First-principles data

Calculations on SiO2 (I41/amd) with SCAN (remark: doubtful: it includes the strain energy of another functional's geometry) yield an energy relative to the rutile structure of 74.52 meV/atom.